Computed values

Crystal  Symmetry  System  Functional  Result
Ta3V3Se4  Amm2, orthorhombic  -  HISS  density of states within about 0.4 eV of the Fermi energy 0.539 states/eV per atom
CoSn2  Fm-3m, cubic  -  LAK  density of states within about 0.4 eV of the Fermi energy 0.613 states/eV per atom
Li2CaMgCl6  R3, rhombohedral  -  PBEsol  me* 0.42 m_0
TaNbAu  P4/nmm, tetragonal  -  PBEsol  stiffness matrix element C33 300.6 GPa; stiffness matrix element C44 46.02 GPa; isotropically averaged Drude plasma energy 4.811 eV; in-plane Drude plasma frequency 4.951 eV; intraband plasma frequency ωp (E ∥ c) 4.518 eV; bulk resistivity × MFP, directional mean 10.69 10⁻¹⁶ Ω m²
MoVS2Se2  P3m1, trigonal  P = 1 GPa  BEEF-vdW  volume 19.5 Å³ per atom
Ba2La2Ag2SeS5  Cm, monoclinic  -  LDA  me* 0.26 m_0
GaAl4N2As3  R3m  +1.5% biaxial strain in the (0001) plane  PET-MAD-S 1.6 (machine-learned potential)  strain energy 4.268 meV atom⁻¹; average in-plane stress (σxx + σyy)/2 (tensile > 0) 2.557 GPa
K2AgIrCl6  P-3m1, trigonal  +1% [1-100] uniaxial strain, lateral dimensions fixed  HSE06  average nearest-neighbour interatomic distance 2.575 Å; shortest Cl nearest-neighbour distance 2.355 Å; d_max from Cl to its first coordination shell 2.355 Å